{"formula": "ThSiO4", "sg": "I41/amd, No. 141", "case": "La_{Th}, substitution level 1/8", "xc": "MACE-MPA-0+D3(BJ) (machine-learned potential)", "substitution energy [eV]": 2.61}
{"formula": "TaNbC2", "sg": "P1", "case": "Mo substituting for Nb (site 2 of 3), 1 in 6", "xc": "r²SCAN", "substitution energy [eV]": 1.56}
{"formula": "RbZn4As3", "sg": "P4/mmm", "case": "Cs substituting for Rb, 1 in 4", "xc": "SevenNet-0+D3(BJ) (machine-learned potential)", "substitution energy [eV]": -0.01}
{"formula": "rock-salt ZrN", "sg": "Fm-3m, No. 225", "case": "Hf_{Zr}, substitution level 1/16", "xc": "LDA", "remark": "doubtful: it includes the strain energy of another functional's geometry", "substitution energy [eV]": -0.01}
{"formula": "In5AlN6", "sg": "P3m1", "case": "Pb substituting for In (site 1 of 5), 1 in 15", "xc": "rSCAN", "remark": "doubtful: it includes the strain energy of another functional's geometry", "substitution energy [eV]": 2.12}
{"formula": "Ga5AlAs4Sb2", "sg": "P1", "case": "Pb substituting for Ga (site 3 of 5), 1 in 10", "xc": "PET-OMat-S+D3(BJ) (machine-learned potential)", "substitution energy [eV]": 1.47}
{"formula": "LaYAl2O6", "sg": "R32", "case": "Ba substituting for La, 1 in 4", "xc": "GGA-PBE", "substitution energy [eV]": 4.82}
{"formula": "GeSi5C5Sn", "sg": "P3m1", "case": "Al substituting for Si (site 1 of 5), 1 in 20", "xc": "vdW-DF-C09", "remark": "doubtful: it includes the strain energy of another functional's geometry", "substitution energy [eV]": -0.41}
{"formula": "Ge3Sn", "sg": "P3m1, No. 156", "case": "Al_{Ge} (next to 1 Ge and 3 Sn), substitution level 1/27", "xc": "GGA-PBEsol", "substitution energy [eV]": 0.40}
{"formula": "ZnMgO2", "sg": "R-3m, No. 166", "case": "Cl_{O}, +2.4% (0001) biaxial strain ({111} of the parent cubic lattice), 1 out of 14 replaced", "xc": "RPBE", "remark": "doubtful: it includes the strain energy of another functional's geometry", "substitution energy [eV]": 4.72}
{"formula": "antiperovskite Ca3NSb", "case": "Se_{Sb}, substitution level 1/7", "xc": "LDA", "remark": "doubtful: it includes the strain energy of another functional's geometry", "substitution energy [eV]": -0.15}
{"formula": "TiHfSi4", "sg": "Amm2, No. 38", "case": "Ta_{Hf}, substitution level 1/9", "xc": "GGA-PBE", "substitution energy [eV]": 0.81}
{"formula": "Mo2S3Te", "sg": "P3m1, No. 156", "case": "Sb_{Te}, substitution level 1/4", "xc": "PBE+D3(BJ)", "substitution energy [eV]": 0.88}
{"formula": "cubic ScN", "case": "Ta_{Sc}, substitution level 1/16", "xc": "PBE+rVV10L", "remark": "doubtful: it includes the strain energy of another functional's geometry", "substitution energy [eV]": 0.47}
{"formula": "AlScCl6", "sg": "R-3, No. 148", "case": "Ge_{Al}, substitution level 1/4", "xc": "PET-OMat-S (machine-learned potential)", "substitution energy [eV]": 3.17}
{"formula": "LuLaO3", "sg": "P3m1, No. 156", "case": "Ca_{Lu}, substitution level 1/6", "xc": "GGA-PBE", "substitution energy [eV]": 3.72}